DFT results

[transition-state theory on HSE06-D3(BJ)//r2SCAN+rVV10] hydroxyl-covered (1̄11) face of monoclinic-phase HfO₂ with 2.3 singly coordinated and 2.3 bridging OH species per nm², bis(cyclopentadienyl)ruthenium adsorbed, 1.31 nm² surface unit cell (remark: not checked against measurements; the reference surface relaxed to a lower form): Arrhenius activation energy of molecular desorption at 250 °C = 0.85 eV, log10 of the first-order rate constant for molecular desorption in s⁻¹ at 150 °C = 6.2, log10 of the first-order rate constant for molecular desorption in s⁻¹ at 250 °C = 8.1, log10 of the first-order rate constant for molecular desorption in s⁻¹ at 350 °C = 9.4, log10 of the first-order rate constant for molecular desorption in s⁻¹ at 450 °C = 10.4